We ran DFT (r2SCAN) on the Mg-B pair (Mg on Cu's site and interstitial B) in Cu [Fm3̄m] (supercell of 108 sites, pair distance 2.27 Å, 4 shared host neighbours, B with 5 neighbouring Cu) and found that its change in the relaxation volume on pairing is 0.9 Å³, its largest displacement of a host atom is 0.43 Å, its Bader charge of Mg is 1.54 e, its shortest Mg-Cu distance is 2.52 Å, its displacement of Mg off the lattice site is 0.14 Å and its Bader charge of B is -0.36 e.